Simulation summary

B2O5Sr2 (P21/c, #14), at 600 K
functional: r2SCAN
phonon frequency below which 50% of the heat is carried: 45 1/cm
phonon frequency below which 90% of the heat is carried: 138 1/cm

Bi3Mg2O14Sb3 (R-3m, #166), p-type transport
functional: r2SCAN + SOC
Seebeck coefficient at 900 K and a carrier concentration of 1e+18 cm⁻³: 803 uV/K
Seebeck coefficient at 900 K and a carrier concentration of 1e+19 cm⁻³: 605 uV/K
Seebeck coefficient at 900 K and a carrier concentration of 1e+20 cm⁻³: 406 uV/K
Seebeck coefficient at 900 K and a carrier concentration of 1e+21 cm⁻³: 206 uV/K